Calculated properties

r2SCAN run on Ti0.75Mn0.25B2 [P6/mmm, hexagonal], random solid solution finished: mean sizes of spin moments in atomic spheres (Mn) = 3.04 μB
r2SCAN+rVV10 run on vanadium(IV) telluride (VTe2) [R3m, rhombohedral] finished: layer electron affinity = 4.97 eV, layer net moment = 1 μB per formula unit, layer thickness between outermost nuclei = 3.47 Å, layer strain when freed = -0.3 %, layer spacing in the crystal = 6.92 Å, shortest contact between layers = 4.04 Å
r2SCAN run on AlRuO4(010) surface [P21/c, monoclinic], outermost layer 2 O, subsurface AlRu finished: outer atoms move out from slab middle (O) = 0.06 Å
r2SCAN with HSE06 band edges run on BaCuSi2P3 [P21/m], Se on P's site, site 4f at 0.38 0.55 0.25, in the growth that favours it most (remark: further charges may be stable) finished: formation energy with Fermi level at valence band top (charge +1) = 1.10 eV, formation energy with Fermi level at valence band top (charge -1) = 3.09 eV
r2SCAN+rVV10 run on Tb6CoTe2(010) surface [Pmc21, orthorhombic], outermost layer Tb, subsurface Te (remark: 4f moments left out) finished: moment within spheres of topmost atoms (Co) = 0.21 μB
HSE06 run on CaFe2O4-type BaGd2O4(100) surface, outermost layer half a layer of Ba, subsurface O, from the bulk band edges finished: ionization energy = 4.02 eV
r2SCAN with HSE06 band edges run on MgMoN2 [P63/mmc], Tb on Mg's site, in the growth that favours it most (remark: further charges may be stable) finished: formation energy with Fermi level in mid gap = 1.70 eV
r2SCAN+rVV10 with HSE06 band edges run on BiSiTe3 [P-31m, trigonal], substitutional I impurity at the Te site (ITe) finished: transition level above valence band (+1/-1) = 0.96 eV, transition level below conduction band (+1/-1) = 0.21 eV